HSE06 gives CuMn3Cl8 in No. 12 a calculated energy gap of 1.3 eV. fully quasi-harmonic phonons in HSE06 (with r2SCAN's k-mesh correction) predicts that CaTi2O5 in No. 59 has an average linear thermal expansion coefficient at 300 K (HSE06, full QHA) of 10.7 10⁻⁶/K. r2SCAN gives Ti4N5 in No. 87 a crystallographic density D_x of 4.74 g/cm³, a decomposition energy (negative if stable) of 43 meV atom⁻¹, a cohesive energy per atom of 6.46 eV per atom and an electronic density of states at the Fermi level N(E_F) of 0.22 per eV per atom. HSE06+D3 gives LiGaW2O8 in P2/c a net magnetization of 0.0 μ_B/atom. r2SCAN gives La4NCl5 in No. 12 an energy separation from the first inflection point to the first maximum of 0.6 eV. Boltzmann equation in r2SCAN, with Ca's mass set to 137.3 gives Ca2ZrO4 in Pbam (temperature: 300, mass of: Ca, mass: 137.3) a relative coherence contribution to the lattice thermal conductivity at 300 K (BTE, r2SCAN, one element's mass changed) of 4.81 %, a relative weight of four-phonon processes in the scattering of heat-conducting phonons at 300 K after changing the mass of one atomic species (r2SCAN Boltzmann transport) of 5.1 %, a mean free path Λ_50 at which the normalized cumulative κ_lat reaches 0.5 (r²SCAN BTE, one element's mass modified, T = 300 K) of 39.4 nm, a r2SCAN phonon thermal conductivity in the a direction at 300 K from Boltzmann transport theory with one element's mass artificially altered of 5.80 W/m·K, a κ_L along b at 300 K (r2SCAN, phonon BTE, modified mass for one element) of 5.68 W/m·K and a c-axis lattice thermal conductivity at 300 K from the Boltzmann transport equation in r2SCAN with the atomic mass of one element altered of 10.05 W/m·K. r2SCANh predicts that Ba2ZnO3 in No. 15 has a high-frequency dielectric constant of 3.83, a frequency of the lowest Γ-point optical mode of 55 cm⁻¹ and a max. Gamma-point phonon frequency (incl. LO/TO splitting) of 627 cm⁻¹. the Bethe-Salpeter equation for an X-ray absorption spectrum (on r2SCAN's bands) gives Na2Mg3F8 in Cmcm (remark: at one of F's 6 sites) a BSE-calculated cross-section σ at the first peak of the fluorine K-edge NEXAFS spectrum of 1.23 Mb. r2SCAN predicts that MgZn2O3 in No. 44 has an enthalpy of formation of -2.0 eV per atom. r2SCAN gives Y6PoO12 in No. 148 a high-frequency dielectric constant ε_∞ (r2SCAN) of 4.22. r2SCAN+rVV10 gives Cu2GaAlTe4 in No. 82 a net magnetization of 0.0 μ_B/atom. a photodiode's simulation (drift-diffusion, with HSE06's gap and carriers and r2SCAN+rVV10's spectrum) gives PtTeBr2 in P-1 (remark: for evenly absorbed light, since the calculation absorbs none) a photodiode 3 dB bandwidth of 3.99 GHz and a saturation current density J_sat of 3031.8 A/cm².